First-principles data

gaseous CH3NC(CH3)CHCCH3
functional: ωB97M-V//ωB97X-D3(BJ)
remark: not checked against measurements
AIE (cation rearranges): 5.05 eV

Si–Si bond cleavage by water in the Si cluster model Si(SiH3)2(OH)-SiH3 in the aqueous phase, 3 further explicit waters, in pure water, associative path
functional: PBE0-D3(BJ)/SMD//B3LYP-D4
remark: this method missed its lab check
Δ‡G at 25 °C (greatest increase from the reactants or any preceding local minimum): 104.5 kJ mol⁻¹
log₁₀(k_TST/s⁻¹) per bond (pure H₂O, 25 °C): -5.5

gas-phase reaction WOCl4 + HCOOH → WO(HCOO)Cl3 + HCl
functional: ωB97X-D3(BJ)
internuclear separation of the reacting W–Cl bond in the first reactant: 2.28 angstrom
Mayer bond order of the reacting W-Cl bond in the first reactant: 1.10
W Hirshfeld charge (first reactant): 0.69 e
length of the reacting H–O bond in the second reactant: 0.97 angstrom
Mayer bond order (MBO) of the reactive H–O bond in the second reactant: 0.95

the hcp Ru(0001) / Ti-terminated Mn5Si3-type Ti5Si3(10-10) junction, listed from the bottom up, matched at 17:3 surface cells, strained by up to 2.5%, each crystal's close-packed rows turned from the last one's by 13°
functional: DFT-PBEsol
remark: the same calculation in r2SCAN missed its lab check; an idealized interface
adhesion work of Ti5Si3 atop Ru: 5.00 J/m2

gaseous W(CO)4(NCMe), name: (acetonitrile)tetracarbonyltungsten
functional: ωB97M-V//ωB97X-D3(BJ)
C 2p AO contribution to the excess-electron MO (optimized anion): 42 %
W 5d AO contribution to the excess-electron MO (optimized anion): 23 %
O 2p AO contribution to the excess-electron MO (optimized anion): 14 %
W 6s AO contribution to the excess-electron MO (optimized anion): 4 %
share of the attached electron's orbital in the relaxed anion not accounted for by the isolated atoms' occupied shells: 10 %
RMS radius of the excess-electron orbital in the relaxed anion: 2.3 angstrom

OBO* → BO* + O* on Ru(0001)
functional: harmonic transition-state theory on rev-vdW-DF2
remark: this method missed its lab check on barriers
lg(k_fwd/s⁻¹) at 200 °C: 1.7
lg(k_fwd/s⁻¹) at 300 °C: 3.5
lg(k_fwd/s⁻¹) at 400 °C: 4.8
log₁₀(k_−1/s⁻¹), reverse step, per site with θ = 1 for each reacting adsorbate, T = 300 °C: 4.0

Sn at the coincidence interface of Cu(111) with bcc Ta(110), one solute atom per 0.78 nm², matched at 14:10 surface cells, rotated by 10.2°, Ta strained by 3.1% and -2.7%
functional: DFT-PBEsol
remark: not checked against measurements; an idealized interface, with no sites tried inside the Ta
min E_seg vs. substitutional solute in bulk Cu (E_seg < 0: segregation favored): -0.43 eV

initially bare bixbyite In2O3(111), after replacing 1.7 O per nm² by S, reaction O(surface) + 1/2 S2(g) → S(surface) + 1/2 O2(g), 1.78 nm² cell
functional: r²SCAN+rVV10
remark: not checked against measurements
mean ΔE_rxn from zero up to this coverage: 0.36 eV

gas-phase reaction SiBr4 + HCOOH → SiBr3OCHO + HBr
functional: PW6B95-D3(BJ)//ωB97X-D3(BJ)
remark: the same calculation in ωB97M-V missed its lab check on activation energies; part of the path wasn't followed, so the barrier may be higher
activation enthalpy at 298 K relative to the separated reactants on the singlet surface: 73.4 kJ mol⁻¹

IGZO (InGaZnO4) (#10), phosphorus substitutional on oxygen (P_O), Ga and Zn ordered in rows, charge 0, spin 1/2, on the O site with 2 Ga and 2 Zn at a mean 2.03 Å, about Cs symmetry, nucleus: O with 1 Ga at 1.84 Å and 2 Zn at 1.95 to 1.98 Å, 2.87 Å from the atom with the most spin, mean of 2 alike
functional: DFT-HSE06
remark: this charge is never the stable one
¹⁷O principal hyperfine coupling constant (smallest in magnitude): -36.5 MHz
intermediate-magnitude principal value of the ¹⁷O hyperfine tensor: -36.7 MHz
largest-magnitude principal value of the ¹⁷O hyperfine tensor: -73.3 MHz
core spin-polarisation contribution to A_iso(¹⁷O): 9.64 MHz

transformation of surface-bound MoO(NH3)Cl2 into surface-bound MoO(HCl)(NH2)Cl on the Mo/N-terminated (001) facet of β-phase Mo2N
functional: optB88-vdW//rev-vdW-DF2
remark: the same calculation in rev-vdW-DF2 missed its lab check; only an estimate, as no saddle converged
intrinsic activation energy of the surface step, from the adsorbed reactant: 2.00 eV

an extra K atom in amorphous CaMgSi2O6, charge 0, mean over cells
functional: DD-PBE0 on r²SCAN geometries
remark: not checked against measurements; a learned potential made the glass; charge or spin leaves the guest in some cells; an electronic state is unsure
ΔE‡ for 10 Å migration from the lowest-energy site: 2.28 eV

β-strontium disilicide, r2SCAN structure
functional: DFT-HSE06
⟨vF⟩: 7.29 ×10⁵ m/s

first intermediate in the aqueous cleavage of the Ge-Si bond of Ge(OH)2F-SiH3 (a cluster model of SiGe) by water, 3 further explicit waters, in pure water, associative path; at this point: adduct
functional: B3LYP-D4/C-PCM
Ge–Si(leaving group) distance: 2.392 angstrom

gaseous Fe(CO)3(OH2), name: aquatricarbonyliron
functional: ωB97M-V//ωB97X-D3(BJ)
remark: a ground state's spin is unsure
E(cation, optimized) − E(cation, neutral geometry): -0.87 eV
energy of the optimised anion (weakly bound fragments) relative to the anion at the neutral geometry: -0.62 eV

amorphous oxide of In and Ga in the atomic ratio 1:1, O atom (bonded to 2 In and 1 Ga; 3.78 Å from the defect) at an O vacancy holding two H (charge 0; as two H on metals; the missing O was bonded to 2 In and 1 Ga; nearest metals Ga at 1.9 Å, In at 2.1 Å, In at 2.2 Å, Ga at 3.6 Å and In at 3.7 Å)
functional: DFT-r2SCAN
remark: not checked against measurements; a learned potential made the glass; with the core hole its sign may differ
initial-state O 1s core-level binding energy shift relative to the O average in the defect-free film: -0.16 eV
defect-induced initial-state shift in the O 1s binding energy of the same atom: 0.13 eV

surface reaction Ta(NH3)Cl3* → TaCl3* + NH3* on the N termination of ε-phase TaN(10-11)
functional: optB88-vdW//rev-vdW-DF2
remark: this method puts whole depositions too far uphill
ΔrE for separately adsorbed species: -0.51 eV

dried non-crystalline SiO2 with strained, surface-exposed Si and free OH at an areal density of 1.4 nm⁻², C atom (in C9H24N3Zr; bonded to 3 H and N; C-N 1.44 Å; one of 2 alike) of reacted Zr(NEtMe)4 (split into C9H24N3Zr (on O and Si) and C3H8N (on Si)), coverage 0.69 per nm²
functional: PBEsol ΔSCF on r²SCAN+rVV10 geometries
remark: not checked against measurements; one small patch, and a learned potential made the glass; the surface is metastable, as it has a lower form; other products may be lower
C 1s binding energy minus that of C bonded to 3 H and N in gas-phase Zr(NEtMe)4: 0.16 eV

AlN in the flat-layer P6_3/mmc-type hexagonal structure (planarity imposed), with Ca on 8.33% and Zr on 8.33% of cation sites, stress-free, one quasi-random Al40Ca4Zr4N48 cell
functional: DFT-PBEsol
remark: not checked against measurements
relative energy (wurtzite phase = 0): 152.5 meV per formula unit

the gas-phase dissociative ionization e⁻ + SiF3(NH3) → SiF2(NH3)⁺ + F + 2 e⁻
functional: PBE0-D3(BJ)//ωB97X-D3(BJ)
remark: not checked against measurements
Eth (thermochemical, 0 K): 12.15 eV

CHNH2(ads) → CNH2(ads) + H(ads) on TiSi(210) (Si termination, b < c < a setting)
functional: optB88-vdW//rev-vdW-DF2
remark: the same calculation in rev-vdW-DF2 missed its lab check
intrinsic activation energy of the surface step, from the adsorbed reactant: 0.99 eV

initially bare TiN(100), after replacing 5.6 N per nm² by 3 F each, reaction N(surface) + 3 HF(g) → 3 F(surface) + NH3(g), 0.71 nm² cell
functional: r²SCAN+rVV10
remark: not checked against measurements; a rebuilt layer, which a real surface needn't reach
mean ΔE_rxn from zero up to this coverage: -3.83 eV
mean reaction energy between 2.8 nm⁻² and this coverage: -4.19 eV

separation of the isolated, weakly bound cluster anion CF3CH2OH⁻ into CF2CH2OH and F⁻, parent molecule: 2,2,2-trifluoroethanol
functional: ωB97M-V//ωB97X-D3(BJ)
remark: not checked against measurements; the ion is at best metastable
0 K dissociation energy: 1.81 eV

carbon-doped oxide (SiCOH) with one CH3 per Si (amorphous Si22C22O33H66 model), one HCl molecule, at one cell's lowest site, centred 2.51 Å from the nearest atom of the undisturbed glass, closest contact H to O 1.82 Å
functional: r²SCAN on r²SCAN+rVV10 geometries
remark: not checked against measurements; the glass is a bond-switching model
incorporation energy relative to the isolated gas species (negative if bound): -0.21 eV

adsorbate-free m-HfO2(-111), etch step *Hf + *OH + HF(g) → *Hf-F + H2O(g) (HF turning OH into H2O; once the site has reacted with 1 HF), 1.31 nm² cell
functional: rev-vdW-DF2//r²SCAN+rVV10
remark: not checked against measurements
E_ads of the reactant prior to reaction (more negative = stronger binding): -0.67 eV
ΔE (separated reactants → separated products): -0.30 eV
E(adsorbed products) − E(separated reactants): -1.01 eV
ΔE_des of the gaseous product: 0.71 eV

ZrCp(NMe2)3 adsorbed on β-Si3N4(0001) with 6.0 NH2 and 6.0 NH per nm², coverage 0.67 per nm², intact
functional: ωB97M-V//r²SCAN+rVV10
remark: not checked against measurements
adsorption energy E_ads (negative = exothermic): -0.96 eV

reaction MoCp(CO)2(NO)* + O* → Mo(CO)2(NO)* + cyclo[CH(O)CHCHCHCH]* on Mo(110)
functional: harmonic transition-state theory on rev-vdW-DF2
remark: this method missed its lab check on barriers; the path may rise further; only an estimate, as no saddle converged
log10 k_fwd (s⁻¹ per site, unit coverages) at 200 °C: -36.8
log10 k_fwd (s⁻¹ per site, unit coverages) at 300 °C: -27.8
log10 k_fwd (s⁻¹ per site, unit coverages) at 400 °C: -21.6
log₁₀(k_−1/s⁻¹), reverse step, per site with θ = 1 for each reacting adsorbate, T = 300 °C: -12.3

the gas-phase ion-pair formation e⁻ + RhCl(CO)3 → Rh(CO)3⁺ + Cl⁻ + e⁻
functional: ωB97M-V//ωB97X-D3(BJ)
remark: not checked against measurements
Eth (thermochemical, 0 K): 7.39 eV

wurtzite GaN with Mg on 12.5% of the cation sites and Si on 12.5% of the cation sites, stress-free, one quasi-random Ga36Mg6Si6N48 cell, uniform polarization reversal through the layered hexagonal structure
functional: HSE06 on r²SCAN+rVV10 geometries
theoretical bandgap energy (at the transition state): 2.77 eV

an O vacancy with added NH near the interface of amorphous Al2O3 on amorphous InGaZn4O7, 0.2 Å into the amorphous Al2O3 from interface 1
functional: DFT-r2SCAN
remark: one site in one model; a nearby site is lower; a lower state of another sort isn't counted; a lower structure may be missing; not checked against measurements
binding energy with respect to the gas-phase NH radical (positive when bound) for a Fermi level in the middle of the amorphous InGaZn4O7 band gap: 3.33 eV
energy gained on binding a free NH radical with the Fermi level at the bottom of the amorphous InGaZn4O7 conduction band: 4.65 eV

amorphous Ga2O3, O atom (neighbours Ga at 1.78 Å (which has 4 O), Ga at 1.82 Å (4 O); 2.53 Å from the defect) at interstitial H (charge -1; as H on metal; nearest metals Ga at 1.6 Å, Ga at 2.2 Å, Ga at 2.5 Å, Ga at 2.6 Å and Ga at 3.2 Å)
functional: DFT-r2SCAN
remark: such values missed their lab check; a learned potential made the glass; usually not the lowest form at this charge; includes a lasting rearrangement of the glass; the sign means little, as η is near 1
electric quadrupole coupling constant C_Q of the O-17 nucleus: -4.84 MHz
EFG tensor asymmetry: 0.90

elementary step Si2H6_ads → 2 SiH3_ads at the Si-terminated tetragonal WSi2(112) surface
functional: harmonic transition-state theory on rev-vdW-DF2
remark: this method missed its lab check on barriers
lg(k_fwd/s⁻¹) at 200 °C: 6.4
lg(k_fwd/s⁻¹) at 300 °C: 7.4
lg(k_fwd/s⁻¹) at 400 °C: 8.1
log₁₀(k_−1/s⁻¹), reverse step, per site with θ = 1 for each reacting adsorbate, T = 300 °C: -4.6
reactive sticking coefficient at 300 °C (log10): -4.6